Computed values

Pt2TiO6 (Pnnm); r2SCAN+U; lattice thermal conductivity along a at 300 K by the Boltzmann equation in r2SCAN+U 13.78 W/(m K); lattice thermal conductivity along b at 300 K by the Boltzmann equation in r2SCAN+U 16.80 W/(m K); lattice thermal conductivity along c at 300 K by the Boltzmann equation in r2SCAN+U 41.28 W/(m K); lattice thermal conductivity in its best direction at 300 K by the Boltzmann equation in r2SCAN+U 41.28 W/(m K); free path beyond which half of the heat is carried at 300 K by the Boltzmann equation in r2SCAN+U 72.3 nm; mean lattice thermal conductivity with one isotope of each element at 300 K by the Boltzmann equation in r2SCAN+U 24.13 W/(m K)
SbTeI (C2/m); DD-r2SCANH with spin-orbit coupling; calculated band gap 1.2 eV [experiment: SbTeI (phase not stated): optical gap = 1.28 eV (in the basal plane, light polarised E perpendicular to c)]
CrO2 (P-31m); r2SCAN+U; energy of formation -2.0 eV per atom [experiment: CrO2 (TiO2 type): formation enthalpy = -598 kJ/mol]
HgCd3S4 (P-43m); r2SCAN+rVV10; shear modulus 15 GPa; Young's modulus 42 GPa
RbHf2Zr4As3Te6 (C2/m); r2SCAN; volume 31 Å³ per atom
NaAgAl3Si (P4/nmm); r2SCAN; energy of formation -0.1 eV per atom
Ta3Mo4Re (P4/mmm); r2SCAN; volume 16 Å³ per atom
SrClF3 (P-6m2), (10-11) surface; r2SCAN (remark: may be polar); surface energy 0.7 J/m²
YBeSi2 (Cmcm); r2SCAN+rVV10; shear modulus 53 GPa; Young's modulus 134 GPa
Ba3Pb2Si3O11 (P-6); r2SCAN; net moment 0.0 μB per atom
LiYGe2Se4 (Cm); r2SCAN with the gap of HSE06, with independent particles; highest principal refractive index at 1310 nm 4.13
CuAlSi2P4 (I-4); HSE06 with spin-orbit coupling where it matters, at 300 K; density-of-states mass of the electrons in HSE06 0.53 mₑ
delafossite CuScO2 (R-3m), temperature: 300, grain: 20; HSE06; lattice thermal conductivity along c at 300 K by the Boltzmann equation in HSE06 47.09 W/(m K)
InPb2 (P-3m1); r2SCAN; net moment 0.0 μB per atom
BiInO3 (Pna21); HSE06 with spin-orbit coupling; band gap with spin-orbit coupling in HSE06 3.75 eV; spin splitting at the valence edge in HSE06 0.000 meV; linear coefficient of the valence edge's spin splitting in HSE06 0.02 eV Å; share of Rashba's pattern in the valence edge's spins in HSE06 0.00 %; spin splitting at the conduction edge in HSE06 38 meV; valley splitting of the valence edge in HSE06 0.000 meV
CaCuPt2O6 (Cmmm), temperature: 300, mass of: Cu, mass: 195.0; Boltzmann equation in r2SCAN, with Cu's mass set to 195; mean width of the phonons, as a share of their frequency, at 300 K by the Boltzmann equation in r2SCAN, with one element's mass changed 0.80 %; share of the lattice thermal conductivity that is tunnelling between modes at 300 K by the Boltzmann equation in r2SCAN, with one element's mass changed 1.00 %; share of the heat-carrying phonons' scattering that is by four-phonon collisions at 300 K by the Boltzmann equation in r2SCAN, with one element's mass changed 6.0 %; free path beyond which half of the heat is carried at 300 K by the Boltzmann equation in r2SCAN, with one element's mass changed 95.6 nm